Simulation summary

Crystal, Symmetry, System, Method, Result
zinc-blende mercury(II) telluride(1 1 0) surface, -, 9.4 Å film, DFT (PBE), average nearest-neighbor distance ⟨d_NN⟩ 2.808 angstrom; height difference between the highest and lowest nuclei in the film 7.556 angstrom; shortest interatomic distance 2.802 angstrom
GePt2Si, No. 31, -, DFT-LDA, average volume per atom 15.2 Å³ per atom
monoclinic GaAlO3, C2/m, "(110) surface, 11.6 Å film", DFT (PBEsol), VBM depth below vacuum 5.93 eV
AlGaIn2Sb4, No. 25, -, DFT (PBEsol), average volume per atom 31.7 Å³ per atom